First-principles data

Task: estimate the r2SCAN on r2SCAN+rVV10 geometries result for one N2 molecule in GeSe2 glass (remark: not checked against measurements; a learned potential made the glass; in some cells the top is approximate, as no saddle converged).
Answer: activation energy for permeation, from the gas phase to the top of the easiest path through the glass (median of 5 cells) 0.86 eV

Q: What does r2SCAN on r2SCAN+rVV10 geometries give for one H2 molecule in CaMgSi2O6 glass (at one cell's bottleneck, in a ring of 2 Ca, 1 Mg, 4 Si and 7 O atoms, centred 1.47 Å from the nearest atom of the undisturbed glass, closest contact H to O 1.75 Å) (remark: not checked against measurements; a learned potential made the glass; bonds of the glass change)?
A: The permeation barrier (highest point on the lowest-barrier path through the glass, relative to the free gas) is 1.04 eV and the migration energy E_m (deepest site to the peak of the lowest-barrier path across the glass) is 1.14 eV.